First-principles data

formula & symmetry & method & remark & formation energy [eV atom⁻¹] \\
\hline
Pb5Si2C & Cmm2 & optB88-vdW & - & 0.5 \\
Hf2Zn3Ga & Pmm2 & DFT (r2SCAN) & - & -0.4 \\
Pd3S (palladium sulfide) & Cmcm & BEEF-vdW & - & -0.2 \\
Ti3AuZn2 intermetallic & P4mm & DFT (PBEsol) & - & -0.3 \\
ScZrGe2As2 & P4mm & WC & - & -0.7 \\
BiAsSeTe2 & R-3m & rVV10 & - & -0.2 \\
TiRh5 intermetallic & Cmmm & DFT (PBEsol) & - & -0.4 \\
Sr4Ag3AuP2Sb2 & Imm2 & hybrid DFT (HSE06) & - & -0.8 \\
Ti2Si3C5 & P3m1 & WC & doubtful: it includes the strain energy of another functional's geometry & -0.2 \\
ordered Cs0.5K0.5Br & Fm-3m & RPA@r2SCAN & - & -2.1 \\
SnCuS2 & Pmna & PET-OMAD-S (machine-learned potential) & - & -0.1 \\
AgCuCdGeS4 & I-4 & SOGGA & - & -0.4 \\
Cs2Rb6Te3Se & Fmm2 & SevenNet-0 (machine-learned potential) & - & -1.0 \\
Ga6P4AsSb & P3m1 & hybrid DFT (HSE06) & - & -0.4 \\
ordered Mg0.375Hg0.625S0.75Se0.25 & P3m1 & SG4 & - & -0.5 \\
LaSc2NC2 & P-3m1 & mBEEF & - & -0.5 \\